* rhombohedral B1 C6 in R-3m: r²SCAN average volume per atom 5.9 Å^3/atom
* monoclinic Cu2 Rb2 S4 Zr1 in C2/m: r²SCAN average volume per atom 21.9 Å^3/atom
* orthorhombic Al1 La1 Pt2 in Cmcm: r²SCAN average volume per atom 20.6 Å^3/atom
* rhombohedral F6 Li1 Pd1 Tl1 in R-3: r²SCAN average volume per atom 14.0 Å^3/atom